First-principles data

Sr₃Ga₂O₆ (R-3m, no. 166) / r²SCAN+U / volume 16.2 Å³/atom